DFT results

Me-amd adsorbed on Al-terminated θ-CuAl2(001) precovered with 8.2 N per nm², 1.46 nm² cell, Me-amd: N,N'-dimethylacetamidinate; optB88-vdW//rev-vdW-DF2 (remark: the same calculation in rev-vdW-DF2 missed its lab check on clean surfaces; the surface itself rearranges; the search may have missed a lower arrangement of the layer; may include a further rebuilding of the surface); formation energy (gas-phase references: CH4, NH3, H2) 2.22 eV; ΔE_ads relative to the clean surface (positive = weaker adsorption) 0.03 eV
H adatom on Ru(0001) precovered with 9.8 CH per nm², A = 1.02 nm²; RPBE//rev-vdW-DF2 (remark: the same calculation in rev-vdW-DF2 missed its lab check on clean surfaces); formation energy referenced to gas-phase H2 -0.36 eV; ΔE_ads relative to the clean surface (positive = weaker adsorption) 0.11 eV
SiH2SiH2/RhSi(011) (MnP-type, Si-terminated, axes b < a < c); optB88-vdW//rev-vdW-DF2 (remark: the same calculation in rev-vdW-DF2 missed its lab check; some starts fell apart, so it may be short-lived); formation energy ΔEf with respect to gaseous SiH4 and H2 -1.37 eV
IrI adsorbed on Ir(111); RPBE//rev-vdW-DF2 (remark: the same calculation in rev-vdW-DF2 missed its lab check); formation energy with Ir(s), HI(g) and H2(g) as reference states -0.20 eV
N_O defect in a-In-Ga-Zn-O with a cation ratio of In:Ga:Zn = 2:1:3, site-averaged, Fermi level at the conduction band minimum (n-type limit), ½N2 and ½O2 references; HSE06 (relaxed in HSE06) (remark: a learned potential made the glass; not checked against measurements, and a related check on crystals missed); ΔEf (charge +1) 5.28 eV; ΔEf (charge 0) 4.71 eV; ΔEf (charge -1) 4.03 eV
CH3CHOH adsorbed on the Rh (111) facet; rev-vdW-DF2 (remark: this method missed its lab check); formation energy (gas-phase references: CH4, H2O, H2) 1.30 eV
CH2CH2OH on F-precovered Mo(110) (10.7 F/nm²), A = 1.12 nm²; optB88-vdW//rev-vdW-DF2 (remark: the same calculation in rev-vdW-DF2 missed its lab check on clean surfaces; the layer has a lower arrangement that the search missed); formation energy (gas-phase references: CH4, H2O, H2) 0.86 eV; ΔE_ads relative to the clean surface (positive = weaker adsorption) -0.03 eV
Si-terminated TiSi(210) (lattice constants b < c < a) with adsorbed SiI2CH3; RPBE//rev-vdW-DF2 (remark: the same calculation in rev-vdW-DF2 missed its lab check; some starts fell apart, so it may be short-lived); formation energy w.r.t. CH4(g) + SiH4(g) + HI(g) + H2(g) -1.67 eV